Computed values

PBEsol gives tetragonal PtLaBN (P4/nmm) (remark: without LO-TO splitting) a highest-frequency Γ mode without LO–TO splitting of 1061 cm⁻¹.
PET-OMat-S (machine-learned potential) predicts that monoclinic Ni₈Co₄Mn (C2/m) (remark: without LO-TO splitting) has a highest-frequency Γ mode without LO–TO splitting of 281 cm⁻¹.
PBEsol predicts that Rb4SSe (P4/mmm) (remark: without LO-TO splitting) has a highest-frequency Γ mode without LO–TO splitting of 157 cm⁻¹.
MACE-MPA-0 (machine-learned potential) gives orthorhombic CuSc₃O (Cmcm) (remark: without LO-TO splitting) a highest-frequency Γ mode without LO–TO splitting of 326 cm⁻¹.
PBEsol gives Pt2Pd2Ni5 (C2/m) (remark: without LO-TO splitting) a highest-frequency Γ mode without LO–TO splitting of 256 cm⁻¹.
PET-MAD-S 1.6 (machine-learned potential) gives hexagonal Zr₆SiSb₂ (P6̄2m) (remark: without LO-TO splitting) a highest-frequency Γ mode without LO–TO splitting of 391 cm⁻¹.
PET-OMat-S+D3(BJ) (machine-learned potential) gives monoclinic Ga₅InTeSe₅ (Cm) (remark: without LO-TO splitting) a highest-frequency Γ mode without LO–TO splitting of 288 cm⁻¹.
WC predicts that cubic NaKRbSb (F4̄3m) (remark: without LO-TO splitting) has a highest-frequency Γ mode without LO–TO splitting of 137 cm⁻¹.
PBEsol gives tetragonal NiSc₂Mg (P4/mmm) (remark: without LO-TO splitting) a highest-frequency Γ mode without LO–TO splitting of 247 cm⁻¹.
PBEsol predicts that trigonal ZrHfCTe (P3̄m1) (remark: without LO-TO splitting) has a highest-frequency Γ mode without LO–TO splitting of 543 cm⁻¹.
PBEsol gives Mn2Fe5Al (I4/mmm) (remark: without LO-TO splitting) a highest-frequency Γ mode without LO–TO splitting of 377 cm⁻¹.
PBEsol gives AuNi3Sn3 (Cm) (remark: without LO-TO splitting) a highest-frequency Γ mode without LO–TO splitting of 235 cm⁻¹.